monoclinic Al4 Mo1 Ti1(100) surface (P2/m, No. 10), 18.3 Å thick film
functional: DFT (PBE)
electronic density of states near the Fermi level (within about 0.2 eV): 0.554 states/eV per atom